Compound; Case; Theory; Remark; Result
pristine TiN(100); "reaction [C2H5O]* + Mo(cht)(CO)3 → [C2H5O]Mo(cht)(CO)2* + CO (Mo(cht)(CO)3 = tricarbonyl(cycloheptatriene)molybdenum) at a full inhibitor layer of ethanol (bound by EtOH → C2H5O* + ½ H2; 6.7 per nm²), less one molecule per cell,, simulation cell cross-section 1.78 nm²"; optB88-vdW//r²SCAN+rVV10; "not checked against measurements; a spectator ligand has slipped on or left its metal"; "reaction energy before product desorption, relative to the separated reactants 1.17 eV; overall energy change of reaction from isolated reactants to isolated products 1.70 eV"
a-HfO2 with an OH site density of 6.7 sites/nm²; "reaction [C4H9S]* + ZnEt2 → Et* + [C4H9S]ZnEt (ZnEt2 = diethylzinc) at a full inhibitor layer of butanethiol (bound by BuSH + OH* → C4H9S* + H2O; 3.3 per nm²), simulation cell cross-section 1.19 nm²"; optB88-vdW//r²SCAN+rVV10; "not checked against measurements; in the adsorbed product the ligand only bridges to the surface; one patch of a glass that a learned potential made"; reaction energy before product desorption, relative to the separated reactants -0.06 eV
pristine Ru(0001); "reaction Ru(EtCp)2 → C14H17Ru* + H* (by C-H scission; Ru(EtCp)2 = bis(ethylcyclopentadienyl)ruthenium) at a full inhibitor layer of acetone (bound by acetone → C3H5O* + ½ H2; 4.4 per nm²), simulation cell cross-section 1.57 nm²"; rev-vdW-DF2//r²SCAN+rVV10; "not checked against measurements; the inhibitors move aside, over an unknown barrier"; reaction energy before product desorption, relative to the separated reactants 0.92 eV
methylated amorphous SiO2 with 2.8 Si-CH3/nm² and 1.4 OH/nm² (model of SiOCH); "reaction CoCp(CO)2 → Co(C5H5)(CO)* + CO (CoCp(CO)2 = dicarbonyl(cyclopentadienyl)cobalt) at a full inhibitor layer of acetic acid (bound by AcOH + OH* → C2H3O2* + H2O; 0.7 per nm²), simulation cell cross-section 1.45 nm²"; ωB97M-V//r²SCAN+rVV10; "not checked against measurements; one patch of a glass that a learned potential made; the slab may have a lower form"; "reaction energy before product desorption, relative to the separated reactants 0.72 eV; overall energy change of reaction from isolated reactants to isolated products 0.97 eV"
a-MoO3 surface (4.1 OH nm⁻²) representing the native oxide of molybdenum; "reaction Ru(PhEt)(Et-chd) → C16H21Ru* + H* (by C-H scission; Ru(PhEt)(Et-chd) = (1-ethyl-1,4-cyclohexadiene)(ethylbenzene)ruthenium), simulation cell cross-section 1.46 nm²"; optB88-vdW//r²SCAN+rVV10; "not checked against measurements; one patch of a glass that a learned potential made"; reaction energy before product desorption, relative to the separated reactants -1.69 eV
pristine Cu(111); "reaction CoCp(CO)2 → Co(C5H5)(CO)* + CO* (CoCp(CO)2 = dicarbonyl(cyclopentadienyl)cobalt) at a full inhibitor layer of acetylacetone (enol) (bound by Hacac → C5H7O2* + ½ H2; 2.7 per nm²), simulation cell cross-section 1.48 nm²"; rev-vdW-DF2//r²SCAN+rVV10; "not checked against measurements; the inhibitors move aside, over an unknown barrier"; reaction energy before product desorption, relative to the separated reactants -0.34 eV
pristine W(110); "reaction [C4H9S]* + MoF6 → F* + [C4H9S]MoF5* at a full inhibitor layer of butanethiol (bound by BuSH → C4H9S* + ½ H2; 6.1 per nm²), simulation cell cross-section 1.48 nm²"; rev-vdW-DF2//r²SCAN+rVV10; not checked against measurements; "reaction energy before product desorption, relative to the separated reactants -0.02 eV; overall energy change of reaction from isolated reactants to isolated products 1.73 eV"